{"formula": "thermal atomic layer deposition of ruthenium from Ru(acac)2(CO)2 and HCOOH on the Ru(0001) surface", "case": "doses: 10 Pa for 2 s then 100 Pa for 10 s, with 5 s purges, acac: acetylacetonate", "xc": "a mean-field microkinetic model on r²SCAN+rVV10//rev-vdW-DF2 (worse than guessing on published processes)", "remark": "this model missed its lab check; the model has no sink for the precursor's carbon, so any that stays limits growth; self-limited growth, with solid C favoured", "net Ru deposition per ALD cycle at 300 °C [atoms/nm²]": 0.48}